Calculated properties

When the Mg-P pair (Mg on Cu's site and P on Cu's site) in cubic copper [Fm-3m, cubic] (supercell of 108 sites, pair distance 4.40 Å, ideal sites 4.37 Å apart, 2 shared host neighbours) is calculated with r²SCAN, the closest P-Cu contact is 2.51 angstrom and the displacement of P from the ideal lattice site is 0.02 angstrom.